cubic perovskite potassium trifluoromagnesate in Pm3̄m, +1% biaxial strain in the (110) plane, other dimensions held | RPBE | lowest optical phonon at the zone centre (negative if imaginary) 121.8 cm⁻¹
orthorhombic GeIrPtSi in Pmn2₁ | MACE-MPA-0 (machine-learned potential) | lowest optical phonon at the zone centre (negative if imaginary) 53.88 cm⁻¹
hexagonal C₂GaTa in P6₃mc | PBE | lowest optical phonon at the zone centre (negative if imaginary) 69.18 cm⁻¹
tetragonal ordered Sc₀.₅In₀.₅N in P4/mmm, +2.4% uniaxial strain along [110] | r²SCAN | lowest optical phonon at the zone centre (negative if imaginary) 128.4 cm⁻¹
Na2PdI6 in I4/mmm | PBE | lowest optical phonon at the zone centre (negative if imaginary) -74.33 cm⁻¹
Pb2YNbO6 in Fm-3m | PBEsol (remark: doubtful) | lowest optical phonon at the zone centre (negative if imaginary) -196.7 cm⁻¹
orthorhombic Al₆NbTi in Cmmm | optB88-vdW | lowest optical phonon at the zone centre (negative if imaginary) 154.5 cm⁻¹
monoclinic zinc tin trioxide (ZnSnO₃) in Cm | SevenNet-l3i5 (machine-learned potential) | lowest optical phonon at the zone centre (negative if imaginary) 64.64 cm⁻¹